Simulation summary

gaseous ZrI2 (name: zirconium diiodide) was studied in B2GP-PLYP-D3(BJ)//ωB97X-D3(BJ) (remark: not checked against measurements), where its adiabatic ionization energy (AIE) equals 6.93 eV.

layered Y-doped Pca2₁ ZrO2, Y on 12.5% of cation sites filling adjacent cation planes ⊥ b in turn, with compensating vacancies on 3.12% of O sites (Zr28Y4O62 cell at its equilibrium lattice parameters) was studied in LDA (remark: not checked against measurements; the polar phase is strongly distorted), where its Hill-averaged bulk modulus equals 178 GPa and its shear modulus (Voigt–Reuss–Hill average) equals 78 GPa.

The etch step (*Si)3SiH + I(g) → (*Si)3Si• + HI(g) (I• taking H) on Si(111) with a monolayer of H (one on each outermost Si atom) (lateral cell size: 1.15 nm²) was studied in HSE06-D3(BJ)//r2SCAN+rVV10 with a ωB97M-V cluster correction (remark: not checked against measurements; without the halogen atom's spin-orbit coupling), where its initial-state adsorption energy E_ad (negative for binding) equals -0.27 eV and its overall reaction energy (isolated reactants to isolated products) equals 0.25 eV.

CoSi2Y (#63) (r2SCAN cell and atomic positions, with b > a > c) was studied in r²SCAN, where its (ρ₀λ)_a, constant mean free path equals 11.2 ×10⁻¹⁶ Ω m², its b-axis ρ₀λ figure of merit in the constant-mean-free-path approximation equals 33.0 ×10⁻¹⁶ Ω m², its (ρ₀λ)_c, constant mean free path equals 8.62 ×10⁻¹⁶ Ω m² and its ρλ product (constant mean free path, from the direction-averaged conductivity) equals 12.7 ×10⁻¹⁶ Ω m².

Within r2SCAN-D4//ωB97X-D3(BJ), the gas-phase dissociative ionization e⁻ + HfF4(NCMe) → HfF4⁺ + MeCN + 2 e⁻ (NCMe: acetonitrile) (remark: not checked against measurements) is found to have a thermodynamic energy threshold E_thr at 0 K of 14.53 eV.

A C atom (bonded to 2 H, N and C) of intact adsorbed BuNH2 on Ru(0001), with a quarter layer of O in hcp hollows (2×2) (coverage 0.99 per nm²) was studied in r2SCAN on r2SCAN+rVV10 geometries, where its Bader effective charge of carbon in the ground state equals 0.31 e, its Q_Bader of C (final state, incl. core-hole charge) equals -0.77 e and its gain in QTAIM electron population of the adsorbate due to the core hole (exaggerates the charge transfer) equals 0.34.

The reaction Si-CH3 + HCl → Si-Cl + CH4 of one molecule with one Si-CH3 bond in organosilica glass (SiCOH) with equimolar CH3 and Si (model composition Si22C22O33H66) (lowest of all such bonds tested) was studied in r2SCAN on r2SCAN+rVV10 geometries (remark: barely checked against measurements; the glass is a bond-switching model; probably about 0.2 eV too low, to judge by coupled cluster on molecules), where its TS energy (relative to the isolated molecule and bare glass) equals 1.40 eV.

the reaction CCCCC* → CCC* + C2* on Ni/Si-terminated NiSi(111) was studied in optB88-vdW//rev-vdW-DF2 (remark: the same calculation in rev-vdW-DF2 missed its lab check; the surface itself rearranges), where its activation barrier relative to the adsorbed reactant equals 1.32 eV.

Within rev-vdW-DF2//r2SCAN+rVV10, tricarbonyl(trimethylenemethane)ruthenium adsorbed on a full inhibitor layer of (dimethylamino)trimethylsilane (bound by SiMe3(NMe2) → SiC5H14N* + ½ H2; 2.0 per nm²) on bare Mo(110) slab (1.54 nm² periodic slab model) (remark: not checked against measurements; it binds more strongly between the inhibitors; its electronic state is in doubt) is found to have an adsorption energy for molecular (undissociated) adsorption, negative if favourable of -0.23 eV.

Within LAK on r2SCAN geometries, an In atom (bonded to 5 O; 3.78 Å from the defect) at an O vacancy holding one H (charge +1; as H on metal; the missing O was bonded to 2 In and 1 Ga; nearest metals Ga at 1.8 Å, In at 2.3 Å, In at 2.7 Å, Zn at 3.2 Å and In at 3.5 Å) in amorphous InGaZnO4 of low density (4.75 g/cm³) (remark: such values missed their lab check, which had only other elements; a learned potential made the glass) is found to have a ¹¹⁵In C_Q of 191 MHz.

Within harmonic transition-state theory on RPBE//rev-vdW-DF2, the reaction Mo(NH2)Cl* → Mo(HCl)(NH)* on Mo/N-terminated β-Mo2N(001) is found to have a log10(k_−1/s⁻¹), reverse step, T = 300 °C of 11.8.

tetragonal P42/nmc HfO2 with Pb substituting 6.25% of the cation sites and charge-compensating vacancies on 3.12% of the O sites (zero stress, one Hf30Pb2O62 special quasirandom structure (SQS)) was studied in r2SCAN+rVV10 (remark: the tetragonal cell is distorted, and is tetragonal only on average), where its effective coordination number around Pb equals 6.0, its mean interatomic distance from Pb to its bonded neighbors equals 2.444 Å, its effective coordination number around Hf equals 6.6, its mean interatomic distance from Hf to its bonded neighbors equals 2.131 Å, its effective coordination number around O equals 3.4 and its mean interatomic distance from O to its bonded neighbors equals 2.138 Å.

interstitial H near the interface of amorphous HfO2 on amorphous InGaZnO4 (1.9 Å into the amorphous InGaZnO4 from interface 1, bonded to 1 O at charge +1, bonded to 1 O at charge -1) was studied in TASK (remark: one site in one model; one charge is only metastable; the glass itself may hold the carrier; the H stays a proton, with its electrons on the stack's own atoms; its depth differs with its charge; the same calculation in HSE06 missed its lab check), where its ε(+1/-1) − E_VBM, a-InGaZnO4 equals 2.74 eV.

Within r2SCAN+rVV10, CO on hydroxylated monoclinic HfO2(001) with 7.6 bridging OH per nm² (molecularly adsorbed at 0.95 per nm²) is found to have a q_ads (Bader, net) of -0.01 e and an adsorption-induced vacuum level shift of -0.27 eV.

The band of the C-H stretch of CH2 bonded to C and N (the lower in wavenumber of 2 such; one mode per cell) at the reacting site before the step O-H* + O-Hf(NEtMe)3* → (O)2Hf(NEtMe)2* + HNEtMe (earlier: Hf(NEtMe)4 binds at O-H and loses NEtMe as HNEtMe) on amorphous SiO2 with 4.1 OH/nm² (slab model with a cell area of 1.5 nm²) was studied in GGA-PBEsol (remark: one small patch, and a learned potential made the glass), where its mean length of the bonds involved in the stretch equals 1.114 Å.

An F atom (in CHF2; bonded to C; accepting 2 H bonds from N; one of 2 alike) of reacted CF2 (turned into CHF2 (with H from the slab, on N)) on AlN(0001) surface with 3/4 of the topmost Al atoms terminated by NH2 and the remaining 1/4 by NH3 (θ = 1.00 nm⁻²) was studied in r2SCAN on r2SCAN+rVV10 geometries (remark: the slab has an unscreened polarization field; other products may be lower), where its Bader effective charge of fluorine in the ground state equals -0.68 e, its Q_Bader of F (final state, incl. core-hole charge) equals 0.04 e, its gain in QTAIM electron population of the adsorbate due to the core hole (exaggerates the charge transfer) equals 0.33 and its range (max − min) of F 1s shifts over like atoms in the initial-state approximation equals 0.09 eV.

the fcc Ir(111) / 1 atomic plane of bcc Mo(110) / fcc Ir(111) junction (stack listed bottom to top, 15:14:15 surface unit cells, maximum strain 1.4%, twist between close-packed rows of successive crystals 11° then 11°, leads twinned) was studied in PBEsol + Landauer transport (remark: the same calculation in r2SCAN missed its lab check on sharp joins of pure metals; an idealized interface; a layer is distorted or partly rebuilt), where its areal resistance equals 0.806 fΩ m², its mean electron reflection probability equals 60.6 % and its Landauer conductance per unit area equals 0.7520 ×10¹⁵ S/m².

Within harmonic transition-state theory on optB88-vdW//rev-vdW-DF2, the dissociation of adsorbed C2H2 into adsorbed CHC and H on Al/Ni-terminated NiAl(110) with 12.8 preadsorbed Al atoms per nm² (periodic surface cell of 0.94 square nanometres) (remark: the same calculation in rev-vdW-DF2 missed its lab check on clean surfaces' barriers; an adsorbed state may be short-lived; the barrier may be too high, as the path starts above the reactants' lowest state) is found to have a log10 k_b (s⁻¹ per site, unit coverages) at 300 °C of 7.1.

the gas-phase dissociative ionization e⁻ + SnMe2(CF3) → SnMe2⁺ + CF3 + 2 e⁻ was studied in B2GP-PLYP-D3(BJ)//ωB97X-D3(BJ) (remark: not checked against measurements), where its thermodynamic energy threshold E_thr at 0 K equals 9.30 eV.

Within r²SCAN, hydrogen interstitial (H_i) in a-In-Ga-Zn-O with In:Ga:Zn = 2:1:2 (averaged over O sites with 3 In + 1 Ga neighbours) (remark: a learned potential made the glass; not checked against measurements) is found to have a ΔE relative to the O-site average, q = +1 of 0.06 eV.

An In atom (bonded to 6 O; 3.95 Å from the defect) at interstitial H (charge -1; as H on metal; nearest metals Zn at 1.7 Å, Zn at 1.8 Å, Zn at 2.7 Å, Zn at 3.1 Å and Zn at 3.2 Å) in a-InGaZnO (In:Ga:Zn = 5:1:6) was studied in r²SCAN (remark: such values missed their lab check, which had only other elements; a learned potential made the glass; usually not the lowest form at this charge), where its ¹¹⁵In C_Q equals 297 MHz and its asymmetry parameter of the nuclear quadrupole interaction equals 0.55.

Within rev-vdW-DF2 on r2SCAN+rVV10 geometries, the reaction Zn-O + H2O → Zn-OH + H-O of one molecule with one Zn-O bond in amorphous Zn2SiO4 (at one 2.07 Å bond picked as typical, with the attacked Zn bonded to 5 O, and the leaving O to 1 Si and 3 Zn at angles of 96°, 117° and 121° to the bond) (remark: the same calculation in r2SCAN+rVV10 missed its lab check on reaction energies; a learned potential made the glass; other bonds change too; the search is unsure in glasses with a metal) is found to have a reaction energy ΔE referenced to the isolated molecule and the bare glass, negative if favorable of 0.51 eV.

Within scalar-relativistic PBE0, the Br + Cd system (two neutral atoms in free space) (ΔE = E_pair − ΣE_atom, lowest electronic state identified) (remark: not checked against measurements) is found to have a potential energy of interaction with the atoms 0.3 Å apart of 10110.1 eV, a potential energy of interaction with the atoms 0.35 Å apart of 6836.1 eV, a potential energy of interaction with the atoms 0.4 Å apart of 4849.8 eV, a potential energy of interaction with the atoms 0.45 Å apart of 3420.4 eV, a potential energy of interaction with the atoms 0.5 Å apart of 2453.0 eV and a potential energy of interaction with the atoms 0.6 Å apart of 1372.8 eV.

the gas-phase dissociative ionization e⁻ + SnCl2(thf) → SnCl2⁺ + THF + 2 e⁻ (thf: tetrahydrofuran) was studied in PBE0-D3(BJ)//ωB97X-D3(BJ) (remark: not checked against measurements), where its thermodynamic energy threshold E_thr at 0 K equals 10.68 eV.

dissociation of adsorbed Si2Cl6 into 2 adsorbed SiCl3 on the Si-terminated Mo5Si3(110) surface was studied in harmonic transition-state theory on RPBE//rev-vdW-DF2 (remark: the path may rise further; a lower path, on which other bonds change too, may exist; only an estimate, as no saddle converged), where its log10 k_b (s⁻¹ per site, unit coverages) at 300 °C equals -5.9 and its log10 of the reaction probability per incident gas molecule at 300 °C equals -19.7.

Within HSE06 ΔSCF on r2SCAN geometries, a H–Y defect pair (H_{i}–Y_{Ti}) in anatase (O2Ti) (charge 0, atom: O with 2 Ti at 1.91 to 1.92 Å and 1 Y at 2.24 Å, 2.2 Å from the defect) (remark: such values missed their lab check) is found to have a binding-energy shift of the O 1s photoemission peak from its position in the defect-free material of -0.32 eV.

Within HISS, the +2 charge state of a peroxide created by self-trapping of holes in a-Ga-Zn-O (Ga-to-Zn ratio of 2 to 1) (located within a few Å of an O atom contributing to the VBM, whose bonds to Zn were originally 1.86, 1.87 and 1.90 Å long) (remark: a learned potential made the glass; not checked against measurements, and a related check on crystals missed; one site in one model) is found to have a (2+/0) defect level below the bottom of the conduction band of 2.89 eV and a (2+/0) defect level above the top of the valence band of 0.91 eV.

hydroxylated β-Ga2O3(010), with 5.8 terminal OH and 5.8 bridging OH per nm² was studied in r2SCAN on r2SCAN+rVV10 geometries, where its out-of-plane electronic dielectric constant at the center of a thin slab equals 3.7.

Within transition-state theory on optB88-vdW//r2SCAN+rVV10, the reaction O-H* + HfCl4 → O-HfCl3* + HCl at a full inhibitor layer of acetic acid (bound by AcOH + OH* → C2H3O2* + H2O; 5.7 per nm²), less one molecule per cell, on wz-CoO(0001) with 5.7 bridging OH nm⁻², as a model of the native oxide on cobalt (cell footprint 1.40 nm², gas pressure set to 10 Pa) (remark: not checked against measurements; from a constrained structure, not a true saddle; the products lie above the transition state; this method nearly closes the oxide's gap; with estimated vibrations) is found to have a lg(r_net / s⁻¹) per site, competing pathways excluded, T = 150 °C of -1.0, a lg(r_net / s⁻¹) per site, competing pathways excluded, T = 250 °C of 2.2 and a lg(r_net / s⁻¹) per site, competing pathways excluded, T = 350 °C of 3.9.

Within r2SCAN+rVV10, the etch step (*N)2(*NH)SiF + HF(g) → (*N)2SiF2···*NH2 (HF adding across the Si-N back bond (to *NH); biaxially strained by -4%) on NH2/NH-terminated β-Si3N4(0001) (6.0 NH2/nm², 6.0 NH/nm²) (lateral cell size: 1.38 nm²) is found to have a Si-F distance at the transition state (a bond that the reaction forms) of 2.26 Å, a N-H distance at the transition state (a bond that the reaction forms) of 1.05 Å, a scissile F–H bond length in the transition structure of 1.49 Å and a TS imag. freq. (lower limit) of 264 1/cm.

interstitial O in the subsurface of Si-terminated C54-TiSi2(111) (axes a < b < c, 1.5 O atoms/nm², most stable site 2.15 to 4.3 Å deep) was studied in r2SCAN+rVV10 on rescaled rev-vdW-DF2 geometries (remark: the same calculation in rev-vdW-DF2 missed its lab check on pure metals; the clean surface is partly reconstructed), where its absorption energy E_abs (O from gaseous H2O minus H2, negative values exothermic) equals 0.76 eV and its ΔE relative to on-surface O equals 1.93 eV.

gaseous N2F2 (name: difluorodiazene) was studied in ωB97X-D3(BJ), where its zero-point energy equals 0.337 eV.